B on Si's site with added H near the interface of pseudomorphic Si0.75Ge0.25 on Si(001), 3.4 Å into the Si from interface 1 by HSE06 (remark: one site in one model; the passivant doesn't stay bonded at the defect) → net spin moment (charge state -2) 0.00 μB
short-circuited bottom SrRuO₃(001) (SrO-terminated) / tetragonal P4mm PbTiO₃(001) / top Ir(001) capacitor, 17 cation planes thick, ending in TiO2, cubic perovskite SrRuO3 and fcc Ir strained to fit the film, abrupt single-domain model, polarized away from the top interface, reached by spontaneous reversal from the opposite polarity, planes counted from the interface that the polarization points away from by r2SCAN+rVV10 (remark: not checked against measurements) → out-of-plane polar cation-anion offset in cation plane 1 0.23 Å, out-of-plane polar cation-anion offset in cation plane 2 0.36 Å, out-of-plane polar cation-anion offset in cation plane 3 0.28 Å, out-of-plane polar cation-anion offset in cation plane 4 0.36 Å, out-of-plane polar cation-anion offset in cation plane 5 0.28 Å, out-of-plane polar cation-anion offset in cation plane 6 0.36 Å
gaseous OsO3, name: osmium trioxide by G0W0@ωB97X-D3(BJ)//ωB97X-D3(BJ) (remark: not checked against measurements) → binding energy of occupied level 1 (counted from the highest, with levels of like energy grouped) 11.2 eV, binding energy of occupied level 2 (counted from the highest, with levels of like energy grouped) 13.3 eV, binding energy of occupied level 3 (counted from the highest, with levels of like energy grouped) 13.3 eV, binding energy of occupied level 4 (counted from the highest, with levels of like energy grouped) 15.8 eV, binding energy of occupied level 5 (counted from the highest, with levels of like energy grouped) 16.0 eV, binding energy of occupied level 6 (counted from the highest, with levels of like energy grouped) 17.3 eV
bare monoclinic ZrO2(-111), Zr atom (bonded to 4 N, and to 2 O of the surface) of intact adsorbed Zr(NMe2)4, coverage 0.75 per nm² by HSE06 ΔSCF on r2SCAN+rVV10 geometries (remark: not checked against measurements; at best metastable, as a reacted form is lower; less sure for a transition metal in a compound) → core-level Zr 3d5/2 binding-energy shift (relative to Zr bonded to 4 N in gaseous Zr(NMe2)4) 0.40 eV
gallium arsenide (GaAs), Sn_{Ga}-As_{Ga} complex, charge 0, spin 1/2, about Cs symmetry, nucleus: As with 3 As at 2.51 Å, part of the defect and with the most spin by HSE06 (remark: the isotropic part lacks core polarization; in a test radical the isotropic part was over 25% off the all-electron value) → isotropic ⁷⁵As hyperfine coupling a 1149 MHz, axial ⁷⁵As hyperfine coupling b (A∥ = a + 2b) 130 MHz
5-layer stack of InSe in AbbA BccB CaaC BccB AbbA stacking, stacking order: bottom → top, anions: uppercase by r2SCAN+rVV10 (remark: not checked against measurements) → interlayer binding energy (per interface) 14.89 meV/Å², electrostatic potential step (vacuum above minus below) 0.0 mV, out-of-plane 2D polarization (positive upward) 0.000 pC/m
amorphous oxide with a metal composition of In:Ga:Zn = 1:4:1, O atom (bonded to 2 In and 1 Zn at 1.91 to 2.19 Å), sample 4, generated by quenching, no defect introduced by r2SCAN with semicore states (remark: such values missed their lab check; a learned potential made the glass) → quadrupole coupling C_Q of ¹⁷O 5.44 MHz
single platinum adatom at an A-type step, with its square microfacet, on Mg(0001) by PBEsol (remark: the same calculation in r2SCAN+rVV10 missed its lab check on metal adatoms; the adatom is metastable, as it's lower once it enters or rearranges the surface) → adsorption energy at the step's foot, from the free atom (negative if bound) -7.258 eV
hydroxylated α-cristobalite SiO₂(101) (single silanols, 4.9 OH/nm²), O atom (in C8H24GeO2SbSi2; bonded to C and Ge; accepting an H bond from O; one of 2 alike) of the adsorbed product of the step O-Ge(OMe)3* + Sb(SiMe3)3 → O-Ge(OMe)2(Sb(SiMe3)2)* + SiMe3(OMe) (earlier: Ge(OMe)4 binds at O-H and loses OMe as MeOH), surface coverage 0.61 nm⁻² by r2SCAN on r2SCAN+rVV10 geometries (remark: the product may have lower forms) → Bader charge of O (ground state) -1.19 e, range of the initial-state O 1s shifts over the like atoms (highest less lowest) 0.06 eV
the gas-phase dissociative electron attachment e⁻ + WF5(NiPr2) → WF4(NiPr2) + F⁻ by ωB97M-V//ωB97X-D3(BJ) (remark: not checked against measurements) → thermochemical threshold energy at 0 K 0.99 eV
InGaZnO4 (P2/m), N on O's site next to a vacancy of In, Ga and Zn ordered in rows, charge -1, spin 1/2, on the In site with 6 O at a mean 2.19 Å and the O site with 1 Ga and 3 In at a mean 2.15 Å, about C1 symmetry, nucleus: In with 5 O at 2.03 to 2.18 Å, 3.34 Å from the atom with the most spin by DD-PBE0 on HSE06 geometries (remark: this charge is never the stable one) → quadrupole coupling eQVzz/h of ¹¹⁵In 374 MHz, net spin on the atom (in its Voronoi cell) 0.004 electrons
cadmium telluride (CdTe) (F4̄3m), compression ∥ [100], all other σij = 0 by r2SCAN → strain energy (at 0.8% compressive strain) 0.2 meV/atom, strain energy (at 2% compressive strain) 1.0 meV/atom, strain energy (at 4% compressive strain) 4.0 meV/atom, strain energy (at 6% compressive strain) 8.6 meV/atom, strain energy (at 8% compressive strain) 14.8 meV/atom, strain energy (at 10% compressive strain) 22.4 meV/atom
gallium phosphide (GaP) (F4̄3m), oxygen on the phosphorus sublattice at the Ga-core 30° Shockley partial dislocation, Burgers vector 1/6⟨112⟩, line along ⟨110⟩, glide plane (111), core structure: glide set, with its core atoms paired along the line, one defect per 15.4 Å of line by r2SCAN (remark: not checked against measurements; includes the potential of a charged line, which depends on the cell) → transition level above the bulk valence band (+1/-1, at the core) 1.16 eV
amorphous oxide with a metal composition of In:Ga:Zn = 3:2:1, In atom (with a share of the trapped electrons; neighbours O at 2.19, 2.20, 2.25, 2.33 and 2.50 Å; nearest metal In at 2.95 Å; 2.49 Å from the defect) at an O vacancy holding one H (charge -1; as H on metal; the missing O was bonded to 1 In, 1 Ga and 1 Zn; nearest metals In at 1.9 Å, Ga at 2.0 Å, Zn at 2.4 Å, In at 2.5 Å and Ga at 3.0 Å) by HSE06 ΔSCF on r2SCAN geometries (remark: not checked against measurements; a learned potential made the glass; it may ionize in a larger cell; metals trap two of the electrons, and in HSE06 such forms are almost never as stable as charge +1; includes a lasting rearrangement of the glass; without the cell's charged background, about 0.2 eV higher per unit of positive charge) → core-level In 3d binding-energy shift (relative to its element's mean in the defect-free film) -0.25 eV
gallium zinc oxide (amorphous, 1 Ga per 1 Zn), O atom (bonded to 1 Ga and 3 Zn; 4.00 Å from the defect) at an O vacancy (charge +2; the missing O was bonded to 2 Ga and 2 Zn; nearest metals Ga at 2.2 Å, Zn at 2.4 Å, Zn at 2.5 Å, Ga at 2.6 Å and Ga at 3.2 Å) by LAK on r2SCAN geometries (remark: such values missed their lab check; a learned potential made the glass) → quadrupole coupling C_Q of ¹⁷O 2.51 MHz
MFM capacitor at V = 0 (film: Pca21 Hf₀.₅Zr₀.₅O₂ (001), both electrodes: W (110)), film: 10 cation layers, ordered alloy, single domain, electrodes: BCC W strained to film, interfaces: abrupt, polarization reference: cubic fluorite by LDA on r2SCAN+rVV10 geometries (remark: not checked against measurements) → out-of-plane electric field in the film (negative if it opposes the polarization) 1.9 MV/cm
bare Ge(001)-(2×1) surface, biaxial strain −3.0%, neutral In atom on Ge's site, 1.20 nm² slab cell by RPBE//r2SCAN+rVV10 (remark: r2SCAN+rVV10 missed its lab check) → segregation energy from the ninth atomic layer to the top atomic layer (negative if favourable) -1.08 eV, segregation energy from the ninth atomic layer to the second atomic layer (negative if favourable) -0.48 eV, segregation energy from the ninth atomic layer to the third atomic layer (between the dimer rows) (negative if favourable) -0.43 eV, segregation energy from the ninth atomic layer to the fourth atomic layer (between the dimer rows) (negative if favourable) -0.20 eV, segregation energy from the ninth atomic layer to the fourth atomic layer (under a dimer row) (negative if favourable) -0.10 eV, segregation energy from the ninth atomic layer to the sixth atomic layer (negative if favourable) -0.07 eV
a bilayer of GaSe-type GaInS2 (S-In-Ga-S from the bottom) on SnS2 with its upper layer shifted 5/12 of the cell's long diagonal from AbC CbbC stacking, sites lettered from the bottom, anions in capitals, strained to a common lattice, AbC AccA is at 1/3 by r2SCAN+rVV10 (remark: not checked against measurements) → energy relative to AbC AccA stacking 9.09 meV per unit cell, interlayer spacing between the facing atomic planes 3.139 Å, electrostatic potential step (vacuum above minus below) 441.0 mV
gas-phase dissociative electron attachment e⁻ + MgPhCl → MgCl + Ph⁻ by B2GP-PLYP-D3(BJ)//ωB97X-D3(BJ) (remark: not checked against measurements) → thermochemical threshold energy at 0 K 2.05 eV
cubic dysprosium oxide, Nb_{Dy}, substitutional 8a site bonded to 6 O, mean bond length at the site 2.28 Å, chemical-potential limit that minimises the formation energy, μ_Nb − μ_Nb(elemental) = 0 eV, μ_Dy − μ_Dy(elemental) = -2.79 eV by r2SCAN with HSE06 band edges (remark: the guest's 4f shell is frozen; not checked against measurements) → formation energy with Fermi level at valence band top (charge +2) -6.67 eV, formation energy with Fermi level at valence band top (charge +1) -3.02 eV, formation energy with Fermi level at valence band top (charge 0) 1.50 eV, formation energy with Fermi level at valence band top (charge -1) 6.49 eV, formation energy with Fermi level at valence band top (charge -2) 12.14 eV, formation energy with Fermi level in mid gap -1.22 eV
pre-reactive complex for the protonolysis reaction ReF₆ + N₂H₄ → Re(NH₂NH)F₅ + HF in the gas phase, 2S+1 = 2 by ωB97M-V//ωB97X-D3(BJ) (remark: not checked against measurements; spin-contaminated; strong spin-orbit coupling is left out) → enthalpy at 298 K relative to the separated reactants -73.0 kJ/mol
As-substituted beta-Ga₂O₃ (C2/m, Ga-site fraction 1.67%, dopant concentration 6.3×10²⁰ cm⁻³), charge-neutral periodic doping, site bonded to 6 oxygen atoms, cell fixed to the undoped r2SCAN lattice, dopant site symmetry m, no spin-orbit interaction by TASK on r2SCAN geometries (remark: not checked against measurements; another form is close in energy, and other methods may prefer it) → dopant scattering potential for electrons (rms matrix element times cell volume, between states 0.56 Å⁻¹ apart and 0.92 eV from the band edge) 110 eV Å³
an extra Ca atom in amorphous Al3O3N, Fermi level at mid-gap by PBEsol on r2SCAN geometries (remark: not checked against measurements; a learned potential made the glass) → most stable charge state 2 e
NH₂/NH-terminated β-Si₃N₄(0001) (6.0 NH₂ nm⁻², 6.0 NH nm⁻²), band of the symmetric N-H stretch of NH2 bonded to Si (one mode per cell) at the reacting site after the step N-H* + Hf(NEtMe)4 → N-Hf(NEtMe)3* + HNEtMe, lateral cell size 1.5 nm² by rev-vdW-DF2 (remark: not checked against measurements; the product may have lower forms) → infrared intensity (per cell, field normal to the surface) 0.7 km/mol
one titanium atom incorporated on the zirconium sublattice of ZrSi₂ at 4.3 Å below the silicon-terminated (021) face, axes c < a < b by rev-vdW-DF2 (remark: this method missed its lab check on pure metals) → substitution energy (Ti taken from solid Ti, Zr returned to solid Zr) 0.61 eV, segregation energy (from the like site 4.6 Å deep, negative if this site is favored) 0.05 eV
cobalt aluminide (CoAl) (Pm3̄m), [111] tensile test under a steady hydrostatic tensile preload of 2 GPa, otherwise free to deform, stress and strain zeroed after preloading by r2SCAN (remark: not checked against measurements; run without spin, though a magnetic state lies lower at the highest stress) → ideal tensile strength (first peak of the true stress) 32.1 GPa, engineering tensile strain at the peak stress 25 %
alpha-Al2O3 (R-3c), F on O's site next to Ge on Al's site, charge -1, spin 1/2, about C1 symmetry, nucleus: Al with 6 O at 1.87 to 2.03 Å, 3.03 Å from the atom with the most spin by HSE06 (remark: this charge is never the stable one) → quadrupole coupling eQVzz/h of ²⁷Al 3.26 MHz, field-gradient asymmetry η 0.18, net spin on the atom (in its Voronoi cell) 0.045 electrons, net s spin on the atom (in its PAW sphere) 0.002 electrons, net p spin on the atom (in its PAW sphere) 0.004 electrons, net d spin on the atom (in its PAW sphere) 0.004 electrons
MoTe₂ (2H polytype, P63/mmc) containing 2.6×10²⁰ Re atoms per cm³ on 2% of its Mo lattice sites, 3D bulk layered phase, charge-neutral ordered dopants, undoped r2SCAN+rVV10 cell, mm2 dopant site, no spin-orbit by TASK on r2SCAN+rVV10 geometries (remark: not checked against measurements; another form is close in energy, and other methods may prefer it) → energy of the conduction valley at K relative to the band edge (undoped host) 0.026 eV, change on doping in the energy of the conduction valley at K relative to the band edge -0.007 eV, depth of the valence valley at K below the valence band edge (undoped host) 0.038 eV, change on doping in the depth of the valence valley at K below the valence band edge -0.006 eV
Ir(111) covered by a quarter monolayer of fcc-hollow O in a (2×2) structure, band of the C-C stretch of CH3 bonded to C (mixed with the rock of CH3 bonded to C; bend of CH bonded to two C and Ru; one mode per cell) at the reacting site after the step Ru(EtCp)2 → C14H17Ru* + H* (Ru(EtCp)2 dissociates at a C-H bond of an ethyl's CH3), lateral cell size 1.0 nm² by r2SCAN+rVV10 (remark: not checked against measurements; the product may have lower forms) → infrared intensity (per cell, field normal to the surface) 0.0 km/mol
gallium antimonide (GaSb), Cu_{Ga}, total magnetization (μB): 1 for q = -1, 0 for q = -2 by DD-r2SCAN (remark: depends on the cell's size) → mass-weighted displacement ΔQ between the charge states (-1/-2) 1.31 amu^½ Å, largest displacement of an atom between the charge states (-1/-2) 0.04 Å
indium zinc oxide (amorphous, 1 In per 5 Zn), Zn atom (neighbours O at 1.94, 1.95 and 1.99 Å; H at 1.63 Å; nearest metal Zn at 3.00 Å; 1.64 Å from the defect) at an O vacancy holding two H (charge 0; as two H on metals; the missing O was bonded to 4 Zn; nearest metals Zn at 1.9 Å, Zn at 1.9 Å, Zn at 2.3 Å, Zn at 2.4 Å and Zn at 3.1 Å) by LAK ΔSCF on r2SCAN geometries (remark: not checked against measurements; a learned potential made the glass) → core-level Zn 2p binding-energy shift (relative to its element's mean in the defect-free film) -0.25 eV
zinc telluride (ZnTe), Sn_{Zn}, zero net charge, vacancy-interstitial-type complex with tin off-center, concentration 1x10^20 cm^-3 by r2SCAN + T-matrix and Boltzmann transport (remark: this method missed its lab check) → lattice thermal conductivity at 200 K 10.8 W/(m K), lattice thermal conductivity at 400 K 6.70 W/(m K), lattice thermal conductivity at 600 K 4.84 W/(m K)